Calculated properties

crystal; theory; peak figure of merit with holes at 900 K for the lattice scaled from 300 K
orthorhombic strontium dihydride; derived from AMSET without the carriers' screening of phonons (r2SCAN's bands fitted to HSE06's, with spin-orbit coupling), and from the phonons' Boltzmann equation (r2SCAN); 0.12